[r2SCAN meta-GGA] hydrogen interstitial in low-density a-InGaZnO4 with a density of 5.53 g cm⁻³, q = -1, H–Zn = 1.66 Å, H–In = 1.87 Å, nearest O at 2.50 Å from H (remark: a learned potential made the glass; this method's wavenumbers just missed their lab check): top harmonic frequency among the H vibrations = 1591 1/cm, net atomic charge of H from Bader analysis = -0.40 e
[r2SCAN meta-GGA] interstitial H in amorphous In-Ga-Zn oxide (In:Ga:Zn = 5:1:6), charge -1, with H bonded to In at 1.77 Å, In at 1.90 Å, and 2.20 Å from the nearest O (remark: a learned potential made the glass; this method's wavenumbers just missed their lab check): top harmonic frequency among the H vibrations = 1698 1/cm, net atomic charge of H from Bader analysis = -0.40 e
[r2SCAN meta-GGA] hydrogen-occupied oxygen vacancy (one H) in a-In-Ga-Zn-O, metal atomic ratio In:Ga:Zn = 4:1:1, charge state +1, H bonded to two In atoms (1.92 and 2.03 Å), closest O 2.73 Å away from H (remark: a learned potential made the glass; this method's wavenumbers just missed their lab check): top harmonic frequency among the H vibrations = 1156 1/cm, net atomic charge of H from Bader analysis = -0.47 e
[r2SCAN meta-GGA] an O vacancy holding one H in amorphous In-Ga-Zn oxide (In:Ga:Zn = 2:3:1), charge +1, with H bonded to Ga at 1.62 Å, In at 2.42 Å, and 2.85 Å from the nearest O (remark: a learned potential made the glass; this method's wavenumbers just missed their lab check): top harmonic frequency among the H vibrations = 1636 1/cm, net atomic charge of H from Bader analysis = -0.48 e
[r2SCAN meta-GGA] single H trapped at an O vacancy in amorphous In–Ga–O with an In:Ga cation ratio of 1:1, q = -1, H–Ga = 1.64 Å, H–In = 1.91 Å, nearest O at 2.29 Å from H (remark: a learned potential made the glass; this method's wavenumbers just missed their lab check): top harmonic frequency among the H vibrations = 1811 1/cm, net atomic charge of H from Bader analysis = -0.49 e
[r2SCAN meta-GGA] an O vacancy holding one H in amorphous In-Ga-Zn oxide (In:Ga:Zn = 1:4:1), charge +1, with H bonded to Ga at 1.58 Å, and 2.69 Å from the nearest O (remark: a learned potential made the glass; this method's wavenumbers just missed their lab check): top harmonic frequency among the H vibrations = 1814 1/cm, net atomic charge of H from Bader analysis = -0.43 e
[r2SCAN meta-GGA] H interstitial in amorphous In-Ga-Zn-O (In:Ga:Zn = 2:1:2), q = -1, H–In = 1.81 Å, H–Zn = 1.90 Å, nearest O at 2.53 Å from H (remark: a learned potential made the glass; this method's wavenumbers just missed their lab check): top harmonic frequency among the H vibrations = 1488 1/cm, net atomic charge of H from Bader analysis = -0.41 e
[r2SCAN meta-GGA] H_i in amorphous In2O3, charge state -1, H bonded to two In atoms (1.81 and 2.01 Å), closest O 2.62 Å away from H (remark: a learned potential made the glass; this method's wavenumbers just missed their lab check): top harmonic frequency among the H vibrations = 1571 1/cm, net atomic charge of H from Bader analysis = -0.43 e